SiON wet-etch step in which H₃PO₄ and H₃O⁺ jointly cleave the Si-N bond of the model cluster Si(OSiH₃)(NH₂)₂-NHSiH₃ in water, 3 extra explicit H2O, [preassociated etchant] = 1 M, associative mechanism | ωB97M-V/C-PCM//B3LYP-D4 (remark: this method missed its lab check) | Gibbs free energy of the third intermediate (adduct) relative to the separated reactants at 25 °C: -63.0 kJ mol⁻¹ | relative Gibbs energy of TS4 (Si-O bond breaking, 25 °C, separated reactants set to zero): -39.1 kJ mol⁻¹ | ΔG(INT4) vs. separated reactants (adduct, 25 °C): -57.1 kJ mol⁻¹ | relative Gibbs energy of TS5 (H transfer, 25 °C, separated reactants = 0): -53.2 kJ mol⁻¹ | relative Gibbs energy of intermediate 5 (adduct, 25 °C, separated reactants = 0): -52.4 kJ mol⁻¹ | Gibbs energy of the sixth transition state relative to the separated reactants (Si-O forms, 25 °C): -21.9 kJ/mol
hydrolysis of the Si–O bond in the SiO₂ cluster model Si(OSiH₃)F₂-OSiH₃ by H2O in aqueous solution, +4 explicit H2O, pure H2O, associative | LC-ωPBE-D3(BJ)/SMD//B3LYP-D4 (remark: this method missed its lab check) | Gibbs free energy of the third intermediate (adduct) relative to the separated reactants at 25 °C: 45.8 kJ mol⁻¹ | relative Gibbs energy of TS4 (Si-O bond breaking, 25 °C, separated reactants set to zero): 50.2 kJ mol⁻¹ | Gibbs free energy of the product complex relative to the separated reactants at 25 °C: 35.6 kJ mol⁻¹